Calculated properties

M08-HX run on PbCO3 in No. 59, constrained to the BaCO3 lattice finished: theoretical Eg^dir = 7.988 eV; vs lab value: unstrained PbCO3 (Pnma): band gap = 4.4 eV
DSH run on CH3N3O2Se in No. 2, at a pressure of 2 GPa finished: theoretical Eg^dir = 7.010 eV
LDA run on KAgPtF6 in No. 149 finished: theoretical Eg^dir = 2.091 eV
HSE06+D3 run on Ga7AlSe5S3 in No. 156, +1.5% isotropic strain within the (0001) plane finished: theoretical Eg^dir = 1.905 eV, strain energy Es = 3.882 meV atom⁻¹, mean in-plane stress (negative in compression) = 1.693 GPa